Simulation summary

Q: What does rev-vdW-DF2 give for the band of the torsion of OH bonded to Si (the 3rd highest in wavenumber of 3 such; one mode per cell) at the reacting site after the step O-H* + SiMe2(NMe2)2 → O-SiMe(NMe2)2* + CH4 on α-cristobalite SiO2(101) surface with 4.9 single silanol groups per nm² (simulation cell of 1.6 nm²) (remark: not checked against measurements; the product may have lower forms; less sure, as it couples to atoms that were held)?
A: The I_IR per cell (E ⊥ surface) is 1.5 km/mol.

Q: What does r2SCAN on HSE06 geometries give for a molybdenum dopant on a hafnium site in monoclinic HfO2 (charge +1, spin 1/2, about C1 symmetry, nucleus: O with 1 Mo at 1.93 Å and 2 Hf at 2.13 to 2.21 Å, 1.93 Å from the atom with the most spin) (remark: in a test radical the isotropic part was over 25% off the all-electron value)?
A: The isotropic hyperfine parameter a for ¹⁷O is -2.36 MHz and the anisotropic ¹⁷O hyperfine coupling constant b (A∥ = a + 2b) is -6.69 MHz.

Task: estimate the r2SCAN+rVV10 result for polar orthorhombic (Pca21) Hf0.5Zr0.5O2 with Fe on 12.5% of the cation sites and compensating vacancies on 3.12% of the O sites (unstressed, disorder represented by a single Hf14Zr14Fe4O62 quasirandom cell).
Answer: unit-cell volume per cation site 33.31 Å3, average polar anion displacement relative to the fluorite structure 0.216 Å and spin-only net moment per cell, calculation started from ferromagnetic alignment 20 μB

Task: estimate the r2SCAN result for the fluorine-vacancy pair (F_O–V_O) in cassiterite (SnO2) (minimum-energy configuration at every charge state) (remark: the pair may not be bound; not checked against measurements).
Answer: ΔV_rel (q = +3, E_F = E_V) 2.1 Å3, V_rel (q = +3, E_F = CBM) 27.8 Å3, dE_f/dε_∥ ((001) biaxial strain, tension positive, charge state +3, E_F = E_VBM) 42 meV/%, dE_f/dε for uniaxial stress ∥ [100] (ε > 0 in tension, q = +3, E_F = E_VBM, min. over orientations) 6 meV/% and formation energy change per unit tensile strain under [100] uniaxial stress, highest value over orientations, q = +3, E_F at the valence band maximum 11 meV/%

Q: What does rev-vdW-DF2 on r2SCAN+rVV10 geometries give for single Cr atom on freestanding monolayer 1H-WSe2 with an O_Se substitutional defect in the upper face (remark: not checked against measurements; assumes that the spin changes freely)?
A: The E_a for penetration of the sheet from above, from the landing site is 1.71 eV and the ΔE‡ for upward passage through the sheet, relative to the landing site on the lower face is 1.49 eV.

Task: estimate the HSE06 result for the fluorine-nitrogen pair (F_O–N_O) in InGaZnO4 (space group No. 10) (Ga and Zn ordered in rows, charge +1, spin 1/2, on the O site with 2 Ga and 2 Zn at a mean 2.03 Å and the O site with 3 In and 1 Zn at a mean 2.12 Å, about Cs symmetry, nucleus: Zn with 3 O at 1.94 to 2.15 Å, 1 N at 1.95 Å and 1 F at 2.20 Å, 1.95 Å from the atom with the most spin) (remark: the isotropic part lacks core polarization).
Answer: smallest-magnitude principal value of the ⁶⁷Zn hyperfine tensor -25.5 MHz, intermediate-magnitude principal value of the ⁶⁷Zn hyperfine tensor -27.3 MHz and ⁶⁷Zn principal hyperfine coupling constant (largest in magnitude) -30.7 MHz

Task: estimate the PBEsol (partly with r2SCAN force constants) + T-matrix and Boltzmann transport result for an oxygen dopant on a phosphorus site in zinc-blende GaP (defects of charge -1, ignoring scattering from mobile carriers) (remark: the same calculation in r2SCAN missed its lab check on dopants that give free carriers; the defect's scattering is probably a little low; from a small supercell, whose images affect the defect strongly).
Answer: lattice heat conductivity for 1 × 10¹⁷ defects per cubic centimetre at 300 K 96.6 W m⁻¹ K⁻¹, phonon thermal conductivity at 300 K and a defect density of 1 × 10¹⁸ cm⁻³ 93.5 W m⁻¹ K⁻¹, κ_lat(300 K) at a defect concentration of 1×10¹⁹ cm⁻³ 75.3 W m⁻¹ K⁻¹, κ_L at 300 K with 1 × 10²⁰ defects/cm³ 40.6 W m⁻¹ K⁻¹ and κ_L at 300 K with 1 × 10²¹ defects/cm³ 16.7 W m⁻¹ K⁻¹

Q: What does RPBE give for an aluminum vacancy in PtAl2 (space group No. 225) (remark: the same calculation in r2SCAN missed its lab check on diffusion in compounds)?
A: The effective defect formation energy in the stoichiometric compound at 300 °C is 1.79 eV.

Q: What does PBE0-D3(BJ)//ωB97X-D3(BJ) give for the gas-phase formation of RuO(NH2NH)F3 and HF from RuOF4 and N2H4 by protonolysis (remark: the same calculation in ωB97M-V missed its lab check on transition metals' reaction enthalpies)?
A: The ΔH of reaction at 298 K is -143.7 kJ mol⁻¹.

Q: What does B2GP-PLYP-D3(BJ)//ωB97X-D3(BJ) give for electron-impact cracking of SiF(NCO) gas to Si(NCO)⁺ + F + 2e⁻ (remark: not checked against measurements)?
A: The reaction threshold energy from thermochemistry at 0 K is 13.15 eV.

Q: What does HSE06 on r2SCAN geometries give for a Ga atom (neighbours O at 1.82, 1.87 and 1.88 Å; nearest metal Zn at 2.92 Å; 1.76 Å from the defect) with the most spin in its sphere at an O vacancy (charge +1; the missing O was bonded to 3 In and 1 Ga; nearest metals Ga at 1.8 Å, In at 2.4 Å, In at 2.5 Å, In at 2.6 Å and Zn at 3.0 Å) in In-Ga-Zn oxide (amorphous, 1:3:2 metal atomic ratio) (remark: a learned potential made the glass; this form is never the stable one in HSE06)?
A: The atomic s spin population ρ_s in the PAW sphere is 0.103 electrons, the on-site p spin magnetisation within the PAW radius is 0.101 electrons and the atomic d spin population ρ_d within the PAW radius is 0.005 electrons.

Q: What does RPBE on r2SCAN+rVV10 geometries give for a short-circuited Nb(110)/Hf0.5Zr0.5O2(001)/Nb(110) capacitor with a polar Pca2_1 film (t_FE = 8 cation layers, cation-ordered, Nb (bcc) strained to the FE, abrupt interfaces, single domain, P referenced to Fm-3m fluorite) (remark: not checked against measurements)?
A: The out-of-plane electric field E_film (negative if opposed to the polarization P) is -1.1 MV/cm.

Q: What does HSE06-D3(BJ)//r2SCAN+rVV10 give for the reaction O-H* + MoCp2H2 → O-MoH(C5H5)2* + H2 (MoCp2H2 = bis(cyclopentadienyl)dihydridomolybdenum) on Cu2O(100) with 5.6 bridging OH per nm² (a model of copper's native oxide) (1.43 nm² cell) (remark: not checked against measurements)?
A: The net reaction energy with reactants and products at infinite separation is -0.13 eV.

Task: estimate the optB88-vdW//rev-vdW-DF2 result for SiH2N(C(CH3)(NCH(CH3)2))(CH(CH3)2)* → SiHN(C(CH3)(NCH(CH3)2))(CH(CH3)2)* + H* on the Co/Si-terminated CoSi(100) surface (remark: the same calculation in rev-vdW-DF2 missed its lab check).
Answer: forward barrier E_a,fwd, referenced to the adsorbed reactant 0.45 eV

Task: estimate the RPBE//rev-vdW-DF2 result for the conversion of adsorbed Ru(CH2CHCHCH2)(CO)3 and adsorbed oxygen into adsorbed Ru(CH2CHCHCH)(CO)3 and adsorbed OH on Ru(0001) (remark: a much lower path may exist).
Answer: E_act vs. separately adsorbed reactants 2.33 eV

Task: estimate the ωB97X-D3(BJ) result for gaseous GeHFCl⁺ (singlet, cation of: chlorofluorogermyl radical).
Answer: q_Hirshfeld(Ge) 0.89 e, q_Hirshfeld(H) 0.10 e, q_Hirshfeld(F) -0.12 e and q_Hirshfeld(Cl) 0.13 e

Task: estimate the PBE0-D3(BJ) result for gaseous MoF5(NEtMe).
Answer: dipole moment of the molecule, μ 6.27 D, HOMO level -8.33 eV, calculated HOMO/LUMO gap, ΔE_H-L 3.82 eV, ZPVE 321.5 kJ mol⁻¹, S°(298 K) 481 J/(mol K) and ω of the strongest IR band (harmonic) 700 cm⁻¹

Q: What does r2SCAN-D4//ωB97X-D3(BJ) give for O atom elimination from WO2S upon gas-phase electron capture to leave the WOS⁻ anion (remark: not checked against measurements)?
A: The reaction threshold energy from thermochemistry at 0 K is 4.36 eV.

Task: estimate the ωB97M-V//ωB97X-D3(BJ) result for gaseous GaH2(SMe) (name: dihydrido(methanethiolato)gallium).
Answer: S(3p) character of the hole left by vertical ionisation 83 %, Ga(4p) character of the hole left by vertical ionisation 8 %, H(1s) character of the hole left by vertical ionisation 5 % and RMS radius of the orbital vacated by vertical ionization 1.5 Å

Q: What does transition-state theory on rev-vdW-DF2//r2SCAN+rVV10 give for the reaction BH2* → BH* + H* (decomposition of an adsorbed fragment; the group's H moves to a surface C atom that is two bonds from its site) at two neighbouring atoms of a step's edge (C-BH2 and bare C) on stepped 4H-SiC(0001) surface with bilayer steps, H-terminated except at the reaction site (surface supercell of 2.62 nm²) (remark: r2SCAN+rVV10 missed its lab check on barriers)?
A: The log10 of k in 1/s for the activated step at a temperature of 1100 °C is 10.4, the log10 of k in 1/s for the activated step at a temperature of 1350 °C is 10.8 and the log10 of k in 1/s for the activated step at a temperature of 1600 °C is 11.1.

Q: What does r2SCAN+rVV10 give for polar orthorhombic (Pca21) ZrO2 with Ce on 6.25% of the cation sites ((111) layer under equibiaxial strain of +3%, one Zr30Ce2O64 special quasi-random cell, domain-wall-free switching through Pbcm with oxygen displaced across the cation layers)?
A: The mean anion shift relative to the cation sublattice is 0.844 Å and the average dynamical charge per anion along the switching path is -2.03 e.

Task: estimate the a collision-limit estimate on CCSD(T)//PBE0-D3(BJ) result for the gas-phase reaction NiCp(allyl) → Ni(allyl) + Cp (remark: not checked against measurements; a large T1 diagnostic).
Answer: log10(k∞,max/s⁻¹) at 200 °C -28.6, log10(k∞,max/s⁻¹) at 300 °C -20.0 and log10(k∞,max/s⁻¹) at 400 °C -14.0

Task: estimate the HSE06 result for near-interface H interstitial in HfO2/Si(001) (7.9 Å into the Si from interface 2, the lower (001) face of Si against HfO2, bonded to 2 Si at charge +1, bonded to 1 Si at charge -1) (remark: one site in one model; a metastable level; this method missed its lab check).
Answer: 0/-1 CTL with respect to the VBM of Si 0.71 eV, E_c − E(0/-1), Si 0.41 eV, thermodynamic transition level ε(0/-1) relative to the valence band maximum of amorphous HfO2 3.49 eV and separation between the amorphous HfO2 conduction-band edge and the 0/-1 trap level, E_C − E_t 2.07 eV

Q: What does r2SCAN-D4//ωB97X-D3(BJ) give for gaseous CoCl2(SMe2) (name: dichloro(dimethyl sulfide)cobalt) (remark: not checked against measurements; a ground state's spin is unsure)?
A: The adiabatic ionisation energy is 8.26 eV.